First-principles data

[r2SCAN+rVV10] HfO2 in non-crystalline form, reaction Hf-O + HBr → Hf-Br + H-O of one molecule with one Hf-O bond, at one 2.08 Å bond picked for a low product, with the attacked Hf bonded to 6 O, and the leaving O to 3 Hf at angles of 111° and 139° to the bond, before the molecule comes (remark: a learned potential made the glass): partial charge of the attacked hafnium from Bader analysis = 2.63 e, atoms-in-molecules (AIM) net charge of the leaving oxygen = -1.30 e
[r2SCAN+rVV10] amorphous Hf2Si2O5N2, reaction Hf-O + H2O → Hf-OH + H-O of one molecule with one Hf-O bond, at one 1.96 Å bond picked for a low product, with the attacked Hf bonded to 6 O, and the leaving O to 2 Hf at an angle of 147° to the bond, before the molecule comes (remark: a learned potential made the glass): partial charge of the attacked hafnium from Bader analysis = 2.64 e, atoms-in-molecules (AIM) net charge of the leaving oxygen = -1.21 e
[r2SCAN+rVV10] HfAl2O5 in non-crystalline form, reaction Hf-O + H2O → Hf-OH + H-O of one molecule with one Hf-O bond, at one 2.08 Å bond picked as typical, with the attacked Hf bonded to 7 O, and the leaving O to 1 Al and 3 Hf at angles of 100°, 100° and 115° to the bond, before the molecule comes (remark: a learned potential made the glass): partial charge of the attacked hafnium from Bader analysis = 2.62 e, atoms-in-molecules (AIM) net charge of the leaving oxygen = -1.38 e